First-principles data

At the r²SCAN level, an O atom (bonded to 1 Ga and 3 Zn; 3.10 Å from the defect) at interstitial H (charge -1; as H on metal; nearest metals Zn at 1.7 Å, Zn at 1.7 Å, Ga at 2.9 Å, Zn at 3.2 Å and Zn at 3.2 Å) in Ga-Zn-O in the amorphous phase (Ga:Zn at. ratio 1:5) (remark: not checked against measurements; a learned potential made the glass; usually not the lowest form at this charge; without the cell's charged background, about 0.2 eV higher per unit of positive charge; with the core hole its sign may differ) shows an initial-state O 1s core-level shift (CLS) from the mean O binding energy in the defect-free film of 0.68 eV and an initial-state oxygen 1s core-electron binding energy minus that of the same atom without the defect of -0.04 eV. At the r²SCAN level, an O atom (bonded to 2 Ga and 1 Zn; 2.82 Å from the defect) at an O vacancy holding one H (charge +1; as H on metal; the missing O was bonded to 2 Ga and 1 Zn; nearest metals Ga at 1.8 Å, Zn at 2.2 Å, Ga at 2.9 Å, Zn at 3.1 Å and Zn at 3.2 Å) in amorphous multicomponent oxide with In, Ga and Zn cations in a mole ratio of 1:1:2 (remark: not checked against measurements; a learned potential made the glass; includes a lasting rearrangement of the glass; without the cell's charged background, about 0.2 eV higher per unit of positive charge; with the core hole its sign may differ) shows an initial-state O 1s core-level shift (CLS) from the mean O binding energy in the defect-free film of 0.44 eV and an initial-state oxygen 1s core-electron binding energy minus that of the same atom without the defect of -0.13 eV.